a free-standing (-101) film of 8 cation layers cut from monoclinic (P21/c) Hf0.5Zr0.5O2, Hf and Zr in alternate planes, with 4 H2O taken up on each face per 35 Å² cell by PBEsol on r²SCAN+rVV10 geometries (remark: not checked against measurements; some molecules are loosely bound and turn easily; sensitive to the arrangement of H) -> vacuum-level difference ΔE_vac between the two sides (absolute value) 0.00 eV
substitutional nitrogen impurity (N_O) in an amorphous oxide of In and Zn in the atomic ratio 5:1 by HSE06 hybrid DFT (remark: a learned potential made the glass; not checked against measurements, and a related check on crystals missed) -> spread (1σ) of the +1/-1 defect transition level over sites 0.30 eV, SD over sites of the (+1/-1) CTL above the VBM 0.37 eV
bulk MnCl2 in R-3m, etch reaction MnCl2(s) + Hhfac(g) → MnCl(hfac)(g) + HCl(g) by RPBE//r²SCAN+rVV10 (remark: only r2SCAN+rVV10 has a lab check's verdict) -> overall reaction energy per atom removed 0.89 eV
nonstoichiometric perovskite BaTiO₃ missing 1 Ba and 1 O per 8-formula-unit supercell, lowest arrangement found, stress-free by DFT-LDA (remark: not checked against measurements) -> energy relative to 0.875 perovskite BaTiO3 + 0.125 rutile TiO2 370.6 meV per formula unit
gaseous SiH3(NSi2H6), name: trisilylamine (TSA) by ωB97X-D3(BJ) -> ZPE 2.271 eV
Rh(111) (clean surface), intact adsorbed TiCl4, coverage 1.01 per nm² by r²SCAN on r²SCAN+rVV10 geometries -> work function after adsorption 4.94 eV
subsurface H interstitial in Ir(111), the most weakly bound atom of an adsorbed layer of 10.3 H atoms/nm² (6 per cell), with the others left on the surface, most stable site up to 2.15 Å deep by rev-vdW-DF2 (remark: metastable, as a structure with another adatom moved lies lower) -> H height above the topmost atoms of the clean surface -1.22 Å, closest hydrogen–iridium contact distance 1.66 Å, nearest-neighbor H–H distance between this atom and the rest of the layer 2.85 Å, net Bader charge of H -0.04 e
Ge-H oxidation of GeH₃-H by CH3COOOH(aq), 3 further explicit waters, etchant at 1 mol/L, one-step oxidation by ωB97M-V/SMD//B3LYP-D4 (remark: this method missed its lab check; B3LYP-D4 and ωB97M-V disagree, so the saddle may be misplaced; probably too high, as this functional overestimates saddles with a long O-O bond; ωB97M-V's barriers for Ge and SiGe are far above those from measured etch rates) -> Gibbs free energy barrier at 25 °C (largest rise from the reactants or any preceding minimum) 136.0 kJ/mol, log10(k_Eyring/s⁻¹) per bond at 25 °C with 1 mol/L etchant -11.0, Eyring log(k2/M⁻¹ s⁻¹) per bond at 25 °C and infinite dilution -11.0
4H-SiC in P6₃mc, #186, Hᵢ-Oᵢ, 4H polytype, charge 0, spin 1/2, about C1 symmetry, nucleus: C with 4 Si at 1.87 to 1.90 Å, 4.57 Å from the atom with the most spin by HSE06 hybrid DFT (remark: this charge is never the stable one) -> A(¹³C) principal value (smallest in magnitude) 22.7 MHz, middle principal component of the carbon-13 HFC tensor (ordered by magnitude) 22.8 MHz, ¹³C hyperfine tensor eigenvalue with the largest absolute value 26.3 MHz, part of the ¹³C hyperfine constant a_iso due to core-electron spin polarization -0.70 MHz
dicobalt hexacarbonyl tert-butylacetylene adsorbed on bare α-quartz SiO2(0001), closed by siloxane bridges, coverage 0.70 per nm², intact by RPBE-D3//r²SCAN+rVV10 (remark: not checked against measurements) -> adsorption energy E_ads (negative = exothermic) -0.75 eV
zinc-blende GaAs in F4̄3m, #216, Hᵢ-Hᵢ, charge 0, Cs but nearly D2d symmetry, local vibrational mode: the 3rd highest of 4, mainly a rattling of the whole H2 molecule by r2SCAN meta-GGA -> deuterium isotope shift of the vibrational frequency in the harmonic approximation (both defect H atoms replaced by D) -205.3 cm-1, ν(H)/ν(D) (harmonic, H → D at both defect H atoms) 1.407
Si(100)-2×1 surface saturated with H–Si–Si–OH dimers, all oriented the same way within a row, Cl atom (bonded to Hf; one of 4 alike) of intact adsorbed HfCl4, coverage 0.85 per nm² by HSE06 ΔSCF on r²SCAN+rVV10 geometries (remark: its lab check passed, but had no case like this) -> Cl 2p3/2 core-electron binding energy (CEBE) from the adsorbate-free substrate's vacuum level on a scale anchored to one measured line 202.97 eV
bare (1̄11) surface of the monoclinic polymorph of ZrO₂, ordered monolayer of the thiol C4H10S (R-SH → RS* + H*, R = butyl, H* on a surface anion) by r²SCAN+rVV10 on rev-vdW-DF2 geometries (remark: this kind of calculation missed its lab check; at one density or more, protons moved, so the layer isn't quite the equation's product) -> optimal packing density in terms of energy per molecule, comparing 2.25 and 4.51 2.25 molecules/nm²
gas-phase dissociative electron attachment e⁻ + InH2(NHtBu) → InH2 + NHtBu⁻ by CCSD(T)//ωB97X-D3(BJ) (remark: not checked against measurements) -> 0 K thermochemical threshold energy 2.31 eV
β-Si₃N₄(0001) slab capped with 6.0 NH₂/nm² and 6.0 NH/nm², etch step (*N)2(*NH)SiF + HF(g) → (*N)2SiF2···*NH2 (HF adding across the Si-N back bond (to *NH); biaxially strained by +2%), 1.56 nm² cell by HSE06-D3(BJ)//r²SCAN+rVV10 with a CCSD(T) cluster correction (remark: r2SCAN+rVV10 missed its lab check on barriers) -> E_act (adsorbed reactants → TS) 1.22 eV, barrier height relative to the separated reactants 0.78 eV, reverse barrier height 0.51 eV
the reaction 1/2 [Cu(iPr-amd)]2(g) + 3/2 [AlI3]2(g) + 11/2 H2(g) → CuAl2(s) + AlH2(iPr-amd)(g) + 9 HI(g), iPr-amd: N,N'-diisopropylacetamidinate by r²SCAN+rVV10//rev-vdW-DF2 (remark: this method missed its lab check, putting depositions too far uphill) -> E_elec(products) − E_elec(reactants) 8.49 eV, ΔrG at 200 °C, pi = 1 bar for every gas 6.05 eV, ΔrG at 300 °C, pi = 1 bar for every gas 5.61 eV, ΔrG at 400 °C, pi = 1 bar for every gas 5.18 eV
amorphous In-Zn oxide (In:Zn = 1:1), In atom (with a share of the trapped electrons; neighbours O at 2.09, 2.10, 2.14 and 2.19 Å; nearest metal In at 2.95 Å; 3.92 Å from the defect) at interstitial H (charge -1; as a hydroxyl; nearest metals In at 2.6 Å, In at 2.6 Å, Zn at 2.7 Å, In at 2.7 Å and In at 2.9 Å) by LAK ΔSCF on r²SCAN geometries (remark: not checked against measurements; a learned potential made the glass; it may ionize in a larger cell; metals trap two of the electrons, and in HSE06 such forms are almost never as stable as charge +1; without the cell's charged background, about 0.2 eV higher per unit of positive charge) -> In 3d core-level binding energy shift relative to the In average in the defect-free film -0.11 eV
gas-phase dissociation SnF4(SMe2)⁺ (in loosely held pieces) → SnF3(SMe2) + F⁺ by ωB97M-V//ωB97X-D3(BJ) (remark: not checked against measurements) -> D(0 K) 12.82 eV
Zn substituting for Si at the (011) twin boundary in C54 TiSi2, substituting for Si 2.0 Å from the boundary plane, one solute atom per 1.13 nm², with a the shortest axis and c the longest by r2SCAN meta-GGA (remark: not checked against measurements) -> solute segregation energy, referenced to a substitutional site in bulk TiSi₂ (negative values favour segregation) -0.08 eV
amorphous InGaZnO₄ cooled from the melt at 3 K/ps, O atom (neighbours Ga at 1.84 Å (which has 4 O), Ga at 1.86 Å (4 O), Zn at 2.07 Å (5 O); H at 2.27 Å; 2.27 Å from the defect) at interstitial H (charge -1; as H on metal; nearest metals In at 1.8 Å, Ga at 1.9 Å, Ga at 2.5 Å, Ga at 2.8 Å and In at 3.8 Å) by LAK ΔSCF on r²SCAN geometries (remark: not checked against measurements; a learned potential made the glass; usually not the lowest form at this charge; includes a lasting rearrangement of the glass; without the cell's charged background, about 0.2 eV higher per unit of positive charge) -> O 1s core-level binding energy shift relative to the O average in the defect-free film -0.10 eV
gas-phase bond fission of CFCl₂I yielding CFCl₂ + I by r²SCAN-D4//ωB97X-D3(BJ) (remark: not checked against measurements) -> ΔE_diss(0 K) 1.70 eV
Si dangling orbital (•Si≡Ge2O) in the near-interface region of HfO₂/SiO₂ on (001)-oriented Si₀.₇₅Ge₀.₂₅ strained to the Si lattice, 0.4 Å into the Si0.75Ge0.25 from interface 4, the lower (001) face of Si0.75Ge0.25 against SiO2, total charge 0, reaction: Si-H + NH3 → Si-NH2 + H2 by HSE06 + transition-state theory with a kT/h prefactor (remark: one path at one site in one model; the molecule starts bonded to another atom; not checked against measurements) -> log10 of the zero-point-energy-corrected forward reaction frequency in Hz (s⁻¹) at 125 °C -19.3, log10 of the zero-point-energy-corrected forward reaction frequency in Hz (s⁻¹) at 400 °C -5.9
2H-WSe2 in P63/mmc, In on W's site by HSE06 hybrid DFT (remark: not checked against measurements) -> (0/-1) charge transition level above the VBM 0.61 eV, (0/-1) charge transition level below the CBM 0.90 eV, (-1/-2) charge transition level above the VBM 1.16 eV, (-1/-2) charge transition level below the CBM 0.36 eV
RhCl⁻ formation by electron attachment to gas-phase RhFCl with loss of a neutral fluorine atom by PBE0-D3(BJ)//ωB97X-D3(BJ) (remark: not checked against measurements) -> 0 K thermochemical threshold energy 2.45 eV
dissociative attachment of an electron to the isolated 1:1 pyridine adduct of BCl₃ to give the BCl₃⁻ anion and free pyridine, py: pyridine by r²SCAN-D4//ωB97X-D3(BJ) (remark: not checked against measurements) -> 0 K thermochemical threshold energy 0.45 eV
Ge2 Lu1 Ni2 in I4/mmm, #139, r2SCAN structure by DFT (PBEsol) -> ⟨vF⟩ 5.28 ×10⁵ m/s
an isolated pair of neutral Ti and Au atoms, lowest electronic state found, spin-unrestricted by scalar-relativistic Hartree-Fock (remark: unlike r2SCAN's) -> N↑ − N↓ at 0.35 Å separation 1
the gas-phase dissociation MoMeF2 → MoMeF + F by r²SCAN-D4//ωB97X-D3(BJ) (remark: not checked against measurements) -> ΔE_diss(0 K) 5.45 eV
aqueous conversion of [Ni(C6H5O2)(H2O)4]⁺ (octahedral, triplet, ligand bound by 1 phenolic O and 1 phenolic OH, protonated at coordinated phenolic O) to [Ni(C6H5O2)(H2O)5]⁺ (octahedral, triplet, ligand bound by 1 phenolic O, protonated at phenolic O), balanced by liquid water; ligand, in any protonation state: catecholate by ωB97M-V/SMD//B3LYP-D4 with 12 explicit outer waters and a learned potential's vibrations (remark: not checked against measurements; unsure by about 10 kJ/mol) -> Gibbs energy change under standard-state conditions at 25 °C 4.0 kJ/mol
an isolated pair of neutral Rh and Pb atoms, lowest electronic state found, head-on collision, by centre-of-mass energy by scalar-relativistic MP2 (remark: not checked against measurements; lacks spin-orbit coupling, which matters here; far from CCSD(T), as second order isn't enough) -> minimum interatomic separation R_min in a collision at 1 eV 1.887 Å, minimum interatomic separation R_min in a collision at 3 eV 1.831 Å, minimum interatomic separation R_min in a collision at 10 eV 1.699 Å
gaseous RhF3 by ωB97M-V//PBE0-D3(BJ) -> energy of the broken-symmetry singlet relative to the triplet 34.6 kJ/mol
gas-phase dissociative electron attachment e⁻ + Y(vinyl)Cl2 → YCl2⁻ + C2H3 by CCSD(T)//ωB97X-D3(BJ) (remark: not checked against measurements) -> 0 K thermochemical threshold energy 1.89 eV